Simulation summary

Crystal	Space group	Case	Functional	Remark	Result
Bi2SnCdK2	No. 156	-	GGA-PBEsol	without LO-TO splitting	highest phonon wavenumber at q = 0 (without LO–TO splitting) 148 1/cm
Sc2TeSe3	No. 1	-	SOGGA	-	computed band gap 0.00 eV
SrOs2O6	P-31m	-	SevenNet-l3i5 (machine-learned potential)	without LO-TO splitting	highest phonon wavenumber at q = 0 (without LO–TO splitting) 631 1/cm
Al2AgS3I	No. 8	-	r²SCAN	doubtful	harmonic mean of the directional hole effective masses 1.030 m_e
GaIn3SeS3	No. 6	(001) biaxial strain, ε = -3%	HSE06	-	minimum optical phonon frequency ω_min at the Γ point (imaginary modes negative) 44.26 1/cm
SnBaF6	No. 166	-	LDA	-	average volume per atom 14.2 Å3/atom
NbMoN	P4/nmm	-	rVV10	-	density of states within about 0.2 eV of the Fermi energy 0.330 states/eV per atom
Rb5ClI4	No. 71	-	r²SCAN	-	cell parameter a 5.093 Å; lattice parameter b 7.287 Å; unit-cell parameter c 25.70 Å; density ρ 3.379 g/cm3; average nearest-neighbor distance ⟨d_NN⟩ 3.564 Å
LaInOSe2	Aem2	-	SevenNet-0+D3(BJ) (machine-learned potential)	-	heat of formation -1.88 eV atom⁻¹
Zn2Ag4Ca	No. 139	-	GGA-PBEsol	without LO-TO splitting	highest phonon wavenumber at q = 0 (without LO–TO splitting) 198 1/cm
N3SO2F	No. 9	under 1.5 GPa	HSE03	-	computed band gap 5.75 eV
LaKGe2O6	No. 44	-	LC-ωPBE	doubtful; without LO-TO splitting	highest phonon wavenumber at q = 0 (without LO–TO splitting) 868 1/cm